First-principles data

Compound, Symmetry, System, Functional, Remark, Result
S on O's site near the interface of amorphous HfO2 on monolayer WS2, -, "3.0 Å into the amorphous HfO2 from interface 1, at a site bonded to 3 Hf, Fermi level at the VBM of monolayer WS2, against orthorhombic S8 and O2 molecules", r2SCAN+rVV10, one site in one model; not checked against measurements, formation energy (charge 0) 4.25 eV
stibnite Sb2S3, Pnma, "Nb on Sb's site, on the 4c site with 5 S neighbours at a mean 2.70 Å", HSE, -, emission width at 300 K (hole capture at charge +1) 0.34 eV
GaN, -, "complex of a Ca substitutional on Ga and a Si substitutional on Ga (CaGa–SiGa), ground-state structure at each charge state q", HSE, not checked against measurements, transition level above the valence band top at a hydrostatic volume change of -1.5% (+1/0) 0.213 eV; transition level above the valence band top at a hydrostatic volume change of +1.5% (+1/0) 0.230 eV; transition level above the valence band top at -2% biaxial strain in the (001) plane (+1/0) 0.156 eV; transition level above the valence band top at +2% biaxial strain in the (001) plane (+1/0) 0.146 eV; transition level above the valence band top at -1% strain under uniaxial stress along [100] in the most favourable orientation (+1/0) 0.179 eV; transition level above the valence band top at +1% strain under uniaxial stress along [100] in the most favourable orientation (+1/0) 0.197 eV
o-HfO2, Pca2_1, "complex of a Sc substitutional on Hf and a Ti substitutional on Hf (ScHf–TiHf), q = 0, S = 1/2, approximately C1 symmetry", HSE, "a lower, rearranged state exists; the electron may be partly the host's own", net spin on all the Hf atoms -0.01 electrons; net spin on all the O atoms 1.05 electrons; net spin on all the Sc atoms -0.01 electrons; net spin on all the Ti atoms -0.03 electrons
Si3N4 on (111)-oriented Si, -, N atom (bonded to 1 H at 1.01 Å and 2 Si at 1.67 to 1.72 Å; 5.7 Å from the defect's centre; 1.5 Å into the amorphous Si3N4 from the interface) at an N vacancy (charge 0; spin moment 1 μB; 1.2 Å into the amorphous Si3N4 from the interface) in a stack, PBEsol ΔSCF on HSE06 geometries, atoms' shifts narrowly missed their lab check; one small model of the interface; the mean of any spin-split line, core-level N 1s binding-energy shift (relative to the same atom without the defect) -0.06 eV
cubic diamond (C), -, "complex of a substitutional Al atom and a vacancy (AlC–VC), charge -1, spin 1, about D3d symmetry, nucleus: C with 4 C at 1.53 to 1.55 Å, 2.45 Å from the atom with the most spin, mean of 12 alike", PBEsol on HSE06 geometries, -, isotropic ¹³C hyperfine coupling a 4.40 MHz; axial ¹³C hyperfine coupling b (A∥ = a + 2b) 1.23 MHz; net spin on the atom (in its Voronoi cell) 0.017 electrons
Zr–O cleavage reaction ZrF3–OSi(OH)3 + HF + H3O⁺ in water (zirconium silicate cluster model), -, "3 extra explicit H2O, [preassociated etchant] = 1 M, via initial coordination of the entering group to the metal", r2SCAN-D4/SMD//B3LYP-D4, "this method missed its lab check; includes the metal's uptake of water; the metal may hold too few waters; forms with a further bridge, which can be much lower, were left out", "Gibbs energy of the fourth transition state relative to the separated reactants (Zr-O breaks, 25 °C) -49.3 kJ/mol; Gibbs energy of the product complex relative to the separated reactants (25 °C) -68.5 kJ/mol"
RhSi, Pnma, "migration of the Ar interstitial, Ar on a Si site with the Si atom pushed out at rest, highest saddle for 3D diffusion, Ar coordinated by 3 Rh and 3 Si, host Rh and Si displaced from lattice sites", r²SCAN, -, vibrational energy ħω of Ar in the fixed host (lowest of three modes) 21 meV; vibrational energy ħω of Ar in the fixed host (middle of three modes) 29 meV; vibrational energy ħω of Ar in the fixed host (highest of three modes) 39 meV
TiB2, P6/mmm, "vacancy-mediated migration of Hf, substituting for Ti, as a complex with a vacant Ti site", RPBE on r2SCAN geometries, not checked against measurements; activation energies built on it missed their lab check, migration barrier (within the (001) plane) 6.34 eV; upper bound on the migration barrier (in all three dimensions) 10.42 eV; top of the highest hop in which the guest moves (above the lowest guest-vacancy pair) 6.34 eV
bixbyite In2O3, Ia-3, "Mo on In's site, charge +2, spin 1/2, on the In site with 6 O at a mean 2.19 Å, about C2 symmetry, nucleus: In with 6 O at 2.16 to 2.31 Å, 3.82 Å from the atom with the most spin, mean of 2 alike", DD-PBE0 on HSE06 geometries, -, quadrupole coupling eQVzz/h of ¹¹⁵In 172 MHz; net spin on the atom (in its Voronoi cell) 0.001 electrons
C_O-H complex near the a-SiO2/a-InGaZnO4 interface, -, 1.7 Å into the a-InGaZnO4 from interface 1, HISS, one site in one model; a metastable level in HSE06; the passivant doesn't stay bonded at the defect; its depth differs with its charge; the same calculation in HSE06 missed its lab check, transition level above valence band of amorphous InGaZnO4 (0/-1) 2.62 eV
"a 2-atom Re cluster on bare CoSi2(111), ending in a Si-Co-Si trilayer", -, unreacted with the surface, RPBE, the same calculation in r2SCAN+rVV10 missed its lab check; rests on an intact structure that is metastable against reacting with the surface, energy of the heaped or upright form less the flat-lying form -0.17 eV